Computed values

Compound, Theory, Remark, Activation barrier from the adsorbed reactant [eV], Energy of the transition state relative to the gas-phase reactant [eV]
*CH3NC(CH3)NCH2 → *CH3CNCH3 + *CH2N on the Al-terminated (10-11) facet of Ni2Al3, RPBE//rev-vdW-DF2, a much lower path may exist, 1.62, -1.31